When Pnma SrY2O4(001) on Pbam Ca2SnO4(101) is calculated with r2SCAN+rVV10, the work of interfacial separation is 1.62 J m⁻², the d_min (film–substrate) is 2.19 angstrom and the interface dipole potential is 0.923 eV.